Formula, Space group, Functional, Electronic density of states near the Fermi level (within about 0.4 eV) [states/eV per atom], Energy relative to the composition-weighted average of LaPt2Zn2 and LaPt2Ag2 in their I4/mmm forms [meV atom⁻¹]
LaPt2ZnAg, No. 22, HSE06 hybrid DFT, 0.344, 24.45